At the HSE06 level, interstitial H in zinc-blende InP (F-43m) (charge -1) (remark: rough, as an atom is too loosely held to be harmonic; rough, as it relaxed to another structure than r2SCAN's; that move may be an artifact of one k-point) shows a k<sub>stretch</sub>(H–In) for the nearest In of 1.9 eV/Å², a H–In stretching force constant for the 2nd to 3rd nearest In atoms of -0.7 eV/Å², a H–In stretching force constant for the 4th nearest In atom of -0.7 eV/Å², a longitudinal force constant Φ<sub>L</sub>(H–P) for the 2 P atoms nearest to H of 1.3 eV/Å², a H–P bond-stretching force constant k (3rd closest P atom) of 1.3 eV/Å² and a H–P stretching force constant for the 4th nearest P atom of 0.8 eV/Å².